DFT results

aqueous cleavage of the Si-N bond of SiCl(OH)2-NHSiH3 (a cluster model of nitride with leftover Cl) by HF with HCl, reactants plus 3 explicit H2O, preformed etchant complex conc. 1 M, associative mechanism / ωB97M-V/SMD//B3LYP-D4 (remark: this method missed its lab check; ωB97M-V's Si-N barriers are far below those from measured etch rates) / Δ‡G at 25 °C (greatest increase from the reactants or any preceding local minimum) 39.6 kJ/mol / log10 of the per-bond transition state theory rate in s⁻¹ at 25 °C with 1 M preformed etchant complex 5.9